At the GGA-PBE level, CuPd2AuSn2 (P-3m1) (external pressure of 7.5 GPa) shows a density of states within about 0.2 eV of the Fermi level of 0.260 states/eV per atom.

According to GGA-PBEsol, SrHfNi4Si4 (C2/m) (-3% equibiaxial strain in (010)) has a density of states within about 0.2 eV of the Fermi level of 0.584 states/eV per atom and a mean in-plane stress, positive in tension of -8.975 GPa.

At the r²SCAN+D3(BJ) level, TaWS2Se2 (P3m1) ((0001) in-plane biaxial strain of +2.4%, no out-of-plane cell relaxation) shows a density of states within about 0.2 eV of the Fermi level of 0.413 states/eV per atom, an energy relative to the unstrained cell of 17.80 meV/atom and a mean in-plane stress, positive in tension of 5.747 GPa.

According to LAK, Ti3IrSi4 (Pm) has a density of states within about 0.2 eV of the Fermi level of 0.467 states/eV per atom.